[r2SCAN meta-GGA] hydrogen interstitial close to the amorphous Al2O3/amorphous SiO2 interface, 2.1 Å into the amorphous Al2O3 from interface 1, bonded to 1 O at charge +1, bonded to 2 Al at charge -1 (remark: one site in one model; its depth differs with its charge; the same calculation in HSE06 missed its lab check): (+1/-1) charge transition level above the a-Al2O3 VBM = 2.51 eV
[B2GP-PLYP-D3(BJ)//ωB97X-D3(BJ)] gaseous SeOBr2, name: dibromooxoselenium (remark: not checked against measurements): vertical IE = 10.74 eV, AIE = 10.59 eV, vertical electron affinity = 1.32 eV, adiabatic electron affinity E_ea = 2.92 eV, anion VDE = 4.20 eV
[HSE06 hybrid DFT] magnesium aluminum oxide spinel, Cr interstitial (remark: a lower state may be missing; this method missed its lab check on levels): zero-phonon energy for hole capture at a centre of charge +2 = 3.71 eV, structural relaxation energy after a defect of charge +2 captures a hole = 2.17 eV, average phonon energy for hole capture in charge state +2 = 72 meV, classical NMP hole-capture barrier (initial charge state +2) = 0.27 eV, free-to-bound emission peak (radiative hole capture, initial q = +2) = 1.54 eV, full width at half maximum of the emission band at 300 K for hole capture at charge +2 = 0.99 eV
[ωB97X-D3(BJ)] gaseous InH2(OMe)⁻, doublet, anion of: dihydrido(methoxo)indium: smallest indium–hydrogen internuclear separation (central atom to ligand) = 1.782 angstrom, max. central atom-ligand distance d(In-H) = 1.794 angstrom, In-O internuclear distance = 2.096 angstrom, ∠H–In–H = 115 degrees, H-In-O bond angle = 104 degrees
[rev-vdW-DF2] surface reaction cyclo[CH2CH2CH2CH2CH2](ads) → cyclo[CH2CH2CH2CH2CH](ads) + H(ads) on MnP-type RhSi(011) (Si termination, b < a < c setting): C-H separation at the saddle point for the dissociating bond = 1.52 angstrom, magnitude of the imaginary frequency at the transition state in the rigid-slab approximation = 1046 cm⁻¹, q_ads(TS), net Bader charge = -0.32 e, ZPE correction to the forward barrier = -0.13 eV
[HISS] monoclinic gallium(III) oxide, Ga-site Mg, on the Ga site with 6 O neighbours at a mean 2.00 Å, net spin 1 μB at charge 0 and 0 μB at charge -1 (remark: this level is far from its measurements): ΔQ (0/-1) = 2.86 amu^½ Å, max. atomic displacement, 0/-1 = 0.22 angstrom
[rev-vdW-DF2] pristine m-ZrO2(-111), ordered monolayer of the thiol C4H10S (R-SH → RS* + H*, R = butyl, H* on a surface anion), 4.51 molecules per nm², 2 per cell (remark: this kind of calculation missed its lab check; protons moved, so the layer isn't quite the equation's product): monolayer thickness (top atom of the uncoated surface to top atom of the molecules, excluding H) = 5.5 angstrom
[r2SCAN+rVV10//rev-vdW-DF2] SiCl(CH3)3 on Co(0001) (remark: the same calculation in rev-vdW-DF2 missed its lab check): energy of adsorption (negative = exothermic) = -0.66 eV, formation energy w.r.t. CH4(g) + SiH4(g) + HCl(g) + H2(g) = -1.00 eV
[CCSD(T)//ωB97X-D3(BJ)] gas-phase ion-pair formation e⁻ + SiCl(OEt) → Si(OEt)⁺ + Cl⁻ + e⁻ (remark: not checked against measurements): 0 K thermochemical threshold energy = 7.19 eV
[PBE0-D3(BJ)//ωB97X-D3(BJ)] gaseous NbO2Cl, name: chlorodioxoniobium (remark: not checked against measurements): vertical IE = 10.95 eV, AIE = 10.57 eV, vertical electron affinity = 2.27 eV, adiabatic electron affinity E_ea = 2.43 eV, anion VDE = 2.62 eV
[ωB97M-V//PBE0-D3(BJ)] gas-phase reaction Ru(cod)(CO)3 → Ru(CO)3 + cod, cod: 1,5-cyclooctadiene (remark: not checked against measurements): reaction enthalpy at 298 K = 243.1 kJ mol⁻¹
[optB88-vdW//PBE0-D3(BJ)] gas-phase reaction MoO2(acac)2 → MoO(acac)2 + O, acac: acetylacetonate (remark: not checked against measurements; a ground state's spin is unsure): reaction enthalpy at 298 K = 609.4 kJ mol⁻¹
[r2SCAN+rVV10] adsorbed AlCl3 on β-Si3N4(10-10) with surface densities of 4.5 nm⁻² NH2 and 4.5 nm⁻² NH, coverage 0.76 per nm², intact (remark: not checked against measurements): E_ads (vs. ½ Al2Cl6) = -1.97 eV
[CCSD(T) with measured sublimation enthalpies] reaction Rh(acac)(CO)2(g) + 5/2 H2(g) → Rh(s) + 4 CO(g) + 3 CH4(g), acac: acetylacetonate: reaction enthalpy at 298 K = -0.34 eV
[transition-state theory on r2SCAN+rVV10] OH-terminated amorphous HfO2 (6.7 OH nm⁻²), ethanol adsorbed, 1.19 nm² cell (remark: not checked against measurements; one patch of a glass that a learned potential made): activation energy of non-dissociative desorption at 250 °C (Arrhenius) = 1.10 eV, base-10 logarithm of the Arrhenius A factor for non-dissociative desorption in s⁻¹ at 250 °C = 17.5, base-10 logarithm of the rate constant for desorption of the intact molecule in s⁻¹ at 150 °C = 4.4, base-10 logarithm of the rate constant for desorption of the intact molecule in s⁻¹ at 250 °C = 7.0, base-10 logarithm of the rate constant for desorption of the intact molecule in s⁻¹ at 350 °C = 8.6, base-10 logarithm of the rate constant for desorption of the intact molecule in s⁻¹ at 450 °C = 9.8
[r2SCAN+rVV10] amorphous Si28B6P4O75 (BPSG, 3 B : 2 P : 14 Si), reaction P=O + H2O → P(OH)-OH of one molecule with one P=O bond, at one 1.46 Å bond picked for a low transition state, with the attacked P bonded to 4 O, and the double bond's O to 1 P (remark: not checked against measurements; the glass is a bond-switching model): pre-reaction complex (PRC) formation energy from the free gas molecule and the empty glass host = -0.22 eV
[transition-state theory on rev-vdW-DF2//r2SCAN+rVV10] methylated a-SiO2 slab modeling SiOCH, bearing 2.8 Si-CH3 groups and 1.4 OH groups per nm², reaction HCOOH → O2CH* + H* (by O-H scission, opening one of the surface's Si-O bonds), 1.45 nm² cell, gas at 10 Pa (remark: this method missed its lab check on sticking probabilities; one patch of a glass that a learned potential made; the product can fall back, so it assumes a further step that takes 1 s; the slab may have a lower form; with estimated vibrations): log10 of the net rate per site in s⁻¹ at 150 °C, ignoring competing reactions = -18.0, log10 of the net rate per site in s⁻¹ at 250 °C, ignoring competing reactions = -17.3, log10 of the net rate per site in s⁻¹ at 350 °C, ignoring competing reactions = -16.9, log10 of the net rate per site in s⁻¹ at 450 °C, ignoring competing reactions = -16.5
[rev-vdW-DF2//r2SCAN+rVV10] adsorbed Si2H6 on clean AlN(10-10), coverage 1.08 per nm², intact (remark: not checked against measurements; at best metastable, as a reacted form is lower in r2SCAN+rVV10): adsorption energy, defined as E(adsorbate/surface) − E(surface) − E(free adsorbate) = -0.78 eV
[ωB97M-V//ωB97X-D3(BJ)] gaseous CoCl2(NCMe), name: (acetonitrile)dichlorocobalt: ΔE for cation relaxation from the neutral equilibrium structure = -0.35 eV, adiabatic minus vertical energy of the anion (relaxed anion is a loose complex of fragments) = -0.77 eV
[r2SCAN meta-GGA] CoSi2 (Fm-3m), free-standing 1.84 nm thick (111) film, 18 atomic layers, both faces Si-terminated and cut 0.77 Å above the next Co layer, with 8.2 F atoms/nm² adsorbed in an ordered layer on the top face, 300 K, current along [10-1], by projection on atomic spheres (remark: partly reconstructed from the ideal cut): relative contribution of adsorbed fluorine to the ballistic conductance = 0.4 %, relative contribution of atomic layer 1 from the top (silicon) to the ballistic conductance = 1.5 %, relative contribution of atomic layer 2 from the top (cobalt) to the ballistic conductance = 11.0 %, relative contribution of atomic layer 3 from the top (silicon) to the ballistic conductance = 1.4 %, relative contribution of atomic layer 4 from the top (silicon) to the ballistic conductance = 1.4 %, relative contribution of atomic layer 5 from the top (cobalt) to the ballistic conductance = 9.3 %
[HSE06 hybrid DFT] HfSiO4 (I41/amd), vacancy of Si, charge -2, spin 1, about C2 symmetry, nucleus: Si with 4 O at 1.62 to 1.63 Å, 3.4 Å from the atom with the most spin, mean of 2 alike (remark: this charge is never the stable one; the isotropic part lacks core polarization): isotropic ²⁹Si hyperfine parameter A_iso = 0.18 MHz, anisotropic ²⁹Si hyperfine constant b (A∥ = a + 2b) = -0.25 MHz
[LAK on r2SCAN geometries] non-crystalline In–Ga–Zn oxide with [In]:[Ga]:[Zn] = 2:2:1, In atom (bonded to 6 O; 4.00 Å from the defect) at interstitial H (charge -1; as a hydroxyl; nearest metals Zn at 2.4 Å, Zn at 2.5 Å, In at 2.8 Å, In at 2.9 Å and In at 2.9 Å) (remark: such values missed their lab check, which had only other elements; a learned potential made the glass; metals trap two of the electrons, and in HSE06 such forms are almost never as stable as charge +1; includes a lasting rearrangement of the glass): nuclear quadrupole interaction constant C_Q(¹¹⁵In) = -239 MHz
[binary-encounter-Bethe (BEB) theory on Hartree-Fock orbitals with an ωB97M-V threshold] gaseous IrMe(CO)3, name: tricarbonyl(methyl)iridium (remark: not checked against measurements; Hartree-Fock's electronic state may differ from DFT's): total cross section for ionization by electron impact at 70 eV = 16.1 Å², total cross section for ionization by electron impact at 100 eV = 16.2 Å², total cross section for ionization by electron impact at 200 eV = 13.5 Å², total cross section for ionization by electron impact at 500 eV = 8.27 Å², total cross section for ionization by electron impact at 1000 eV = 5.11 Å²
[ωB97X-D3(BJ)] gaseous Ru(allyl)2(cod)⁺, doublet, cation of: bis(allyl)(1,5-cyclooctadiene)ruthenium: smallest ruthenium–carbon internuclear separation (central atom to ligand) = 2.172 angstrom, max. central atom-ligand distance d(Ru-C) = 2.427 angstrom, allyl-Ru-allyl angle = 102 degrees, smallest allyl-Ru-cod angle = 127 degrees, largest allyl-Ru-cod angle = 131 degrees